Calculated properties

| compound | symmetry | case | method | remark | result |
|---|---|---|---|---|---|
| Mn$_2$BiCl (manganese bismuth chloride) | P3m1 | under 6 GPa pressure | PBEsol+U | - | largest spin moment on one atom 4.008 μB |
| HfPtSi$_4$ (hafnium platinum silicide) | Amm2 | under 4 GPa pressure | GGA-PBE | - | density of states within about 0.2 eV of the Fermi level 0.464 states/eV per atom |
| Mo$_2$Nb$_3$N$_5$ (molybdenum niobium nitride) | R$\bar{3}$m | - | PET-MAD-S 1.6 (machine-learned potential) | - | volume 10.6 Å³ per atom |
| ordered Ta$_{0.5}$Nb$_{0.5}$C | Pmmn | - | WC | doubtful | density of states within about 0.2 eV of the Fermi level 0.332 states/eV per atom |